DFT-r2SCAN run on Cs2Rb2KCuSb2 (space group R-3m), -1% biaxial strain in the (10-10) plane finished: energy difference ΔE with respect to the unstrained lattice = 0.866 meV atom⁻¹, mean biaxial stress (tension positive) = -0.296 GPa
CHGNet 0.3.0 (machine-learned potential) run on Ge7C (space group P-43m), +0.8% biaxial strain in the (111) plane finished: energy difference ΔE with respect to the unstrained lattice = 0.255 meV atom⁻¹, mean biaxial stress (tension positive) = 0.290 GPa
PET-OMAD-S (machine-learned potential) run on ZnSnGePAs (space group P1), +1% biaxial strain in the (001) plane finished: energy difference ΔE with respect to the unstrained lattice = 1.427 meV atom⁻¹, mean biaxial stress (tension positive) = 1.071 GPa
DFT-r2SCAN run on CuBS2 (space group P21), +1.5% uniaxial strain along [001], other dimensions held finished: energy difference ΔE with respect to the unstrained lattice = 1.576 meV atom⁻¹, stress along the uniaxial loading direction (positive for tension) = 2.340 GPa
MACE-MPA-0 (machine-learned potential) run on RuCo6Ag3 (space group P3m1), +3.6% uniaxial strain along [1-100], other dimensions held finished: energy difference ΔE with respect to the unstrained lattice = 13.75 meV atom⁻¹, stress along the uniaxial loading direction (positive for tension) = 8.511 GPa
MACE-MPA-0 (machine-learned potential) run on In2MnZnF6 (space group Fm-3m), -1% uniaxial strain along [110] finished: energy difference ΔE with respect to the unstrained lattice = 0.357 meV atom⁻¹, stress along the uniaxial loading direction (positive for tension) = -0.735 GPa
DFT-r2SCAN run on Ag4In4Se5S3 (space group P1), +1% biaxial strain in the (001) plane finished: energy difference ΔE with respect to the unstrained lattice = 1.091 meV atom⁻¹, mean biaxial stress (tension positive) = 0.683 GPa
GFN1-xTB (tight binding) run on CSi5 (space group R32), +0.5% biaxial strain in the (0001) plane finished: energy difference ΔE with respect to the unstrained lattice = 0.609 meV atom⁻¹, mean biaxial stress (tension positive) = 1.094 GPa
DFT-r2SCAN run on In2Cu3SnSb3 (space group Cm), +3% uniaxial strain along [010] (remark: doubtful: the k-mesh, or the interpolation on it, may be too coarse) finished: energy difference ΔE with respect to the unstrained lattice = 1.102 meV atom⁻¹, stress along the uniaxial loading direction (positive for tension) = 0.470 GPa
PET-MAD-S 1.6+D3(BJ) (machine-learned potential) run on YLuCl2Br4 (space group C2), +1.5% biaxial strain in the (001) plane finished: energy difference ΔE with respect to the unstrained lattice = 1.751 meV atom⁻¹, mean biaxial stress (tension positive) = 0.556 GPa
SevenNet-l3i5 (machine-learned potential) run on AgPtCuAl5 (space group P4mm), +1.5% uniaxial strain along [001] finished: energy difference ΔE with respect to the unstrained lattice = 0.704 meV atom⁻¹, stress along the uniaxial loading direction (positive for tension) = 0.979 GPa
GFN1-xTB (tight binding) run on NiAs-type AlP, -2.25% biaxial strain in the (11-20) plane finished: energy difference ΔE with respect to the unstrained lattice = 7.299 meV atom⁻¹, mean biaxial stress (tension positive) = -2.935 GPa
DFT-PBEsol run on LiCu2AgZrSe4 (space group P-42m), +3% shear strain between [001] and [100] finished: energy difference ΔE with respect to the unstrained lattice = 0.897 meV atom⁻¹, shear stress component = 0.428 GPa
LAK run on MnNi6Ga (space group P4/mmm), -0.8% uniaxial strain along [001] (remark: doubtful) finished: energy difference ΔE with respect to the unstrained lattice = 0.159 meV atom⁻¹, stress along the uniaxial loading direction (positive for tension) = -0.667 GPa
PET-OMat-S (machine-learned potential) run on Ni2Cu4Al (space group R3m), -0.8% biaxial strain in the (0001) plane finished: energy difference ΔE with respect to the unstrained lattice = 1.324 meV atom⁻¹, mean biaxial stress (tension positive) = -2.279 GPa
rVV10 run on C8H26Al2N4 (space group P-1), +1% biaxial strain in the (001) plane finished: energy difference ΔE with respect to the unstrained lattice = 0.028 meV atom⁻¹, mean biaxial stress (tension positive) = 0.218 GPa
OFR2 run on Pd2AuAgSn4 (space group P-3m1), +1% uniaxial strain along [0001] (remark: doubtful) finished: energy difference ΔE with respect to the unstrained lattice = 0.249 meV atom⁻¹
PET-MAD-S 1.6 (machine-learned potential) run on Ge6SSe3Te2 (space group P3m1), +1% biaxial strain in the (0001) plane finished: energy difference ΔE with respect to the unstrained lattice = 1.075 meV atom⁻¹, mean biaxial stress (tension positive) = 0.706 GPa
EAM (force field) run on TiWNiAl5 (space group P2), -1.5% uniaxial strain along [010] (remark: doubtful: it relaxed to a cell whose proportions differ from the given one's by over 8%) finished: energy difference ΔE with respect to the unstrained lattice = 1.236 meV atom⁻¹, stress along the uniaxial loading direction (positive for tension) = -1.689 GPa
DFT-r2SCAN run on Sn6Ge5Si5 (space group P3m1), -1% biaxial strain in the (0001) plane finished: energy difference ΔE with respect to the unstrained lattice = 2.754 meV atom⁻¹, mean biaxial stress (tension positive) = -1.577 GPa
SevenNet-0 (machine-learned potential) run on IrSbP (space group P21/c), +1.6% biaxial strain in the (001) plane, other dimensions held finished: energy difference ΔE with respect to the unstrained lattice = 8.592 meV atom⁻¹, mean biaxial stress (tension positive) = 4.313 GPa
PET-OMAD-S (machine-learned potential) run on Ti6NbAl5 (space group Cmmm), +2.4% biaxial strain in the (010) plane finished: energy difference ΔE with respect to the unstrained lattice = 12.30 meV atom⁻¹, mean biaxial stress (tension positive) = 4.875 GPa
DFT-PBEsol run on KNaSrCaI6 (space group R3), +2% uniaxial strain along [11-20] finished: energy difference ΔE with respect to the unstrained lattice = 0.611 meV atom⁻¹, stress along the uniaxial loading direction (positive for tension) = 0.246 GPa
PET-MAD-S 1.6 (machine-learned potential) run on hexagonal ZrO, +1.5% biaxial strain in the (0001) plane finished: energy difference ΔE with respect to the unstrained lattice = 6.387 meV atom⁻¹, mean biaxial stress (tension positive) = 5.183 GPa